Simulation summary

Formula	Space group	System	lab value	Functional	Result
BaRhAl4Si2	P4/mmm	-	-	HSE12s	N(E) within ~0.2 eV of EF 0.212 states/eV per atom
LaRhSi	P4/nmm	on the lattice of CaRhSi	unstrained LaRhSi (cubic, P213): band gap 0 eV (a metal, no gap)	HSE	computed bandgap energy 0.0 eV
cubic Ag7Sn	Fm-3m, #225	-	-	HSE12s	lowest ω_opt(Γ) (< 0 if imaginary) 64.48 cm^-1
Mg5CdTe2SSe3	Pmm2	-	-	HISS	computed bandgap energy 0.9 eV